Formula & Space group & Case & Method & Calculated bandgap [eV] \\
\hline
Ca3MgO & Pm-3m & on the lattice of Ba3MgO & LDA & 0.00 \\